First-principles data

formula; symmetry; case; functional; remark; result
triclinic C10H15N3O8; P1, No. 1; at a pressure of 2 GPa; GLLB-SC; -; calculated smallest direct gap 6.286 eV
tetragonal Ir2Ru4Mn3Hf3; P4/mmm, No. 123; -; PBEsol+DMFT; -; "largest lasting moment of a d shell in the paramagnet 3.703 μB; largest instantaneous moment of a d shell 3.851 μB"
NiAs-type NbS; P63/mmc; -; GGA-PBEsol; -; calculated band gap 0.00 eV
Pd2Li13; P-1; -; PET-OMat-S (machine-learned potential); -; volume 17.1 Å³ per atom
monoclinic RuPd2ZrSi4; Pm, No. 6; -; r²SCAN; -; density of states within about 0.2 eV of the Fermi level 0.403 states/eV per atom
tetragonal Pd3Y2Mg; P4/mmm, No. 123; -; HSE; doubtful: the k-mesh, or the interpolation on it, may be too coarse; density of states within about 0.2 eV of the Fermi level 0.415 states/eV per atom
HfPdMnGa; F-43m; -; optB88-vdW; -; "density of states within about 0.2 eV of the Fermi level 0.315 states/eV per atom; mean Fermi velocity 2.146 10⁵ m/s"
tetragonal AlW2Nb; I41/amd, No. 141; -; HSE; doubtful: it includes the strain energy of another functional's geometry; formation energy 0.15 eV per atom
HfCo3Si4; Pm; -; r²SCAN; -; density of states within about 0.2 eV of the Fermi level 0.526 states/eV per atom
AuPd2CuSn2; P3m1; -; GGA-PBEsol; without LO-TO splitting; highest zone-center phonon frequency 179 cm⁻¹
triclinic Rb2Sb2TeSe3; P1, No. 1; -; GGA-PBEsol; without LO-TO splitting; highest zone-center phonon frequency 220 cm⁻¹
In8Pb2AsP3; Pm; -; r2SCAN+rVV10; -; volume 24.7 Å³ per atom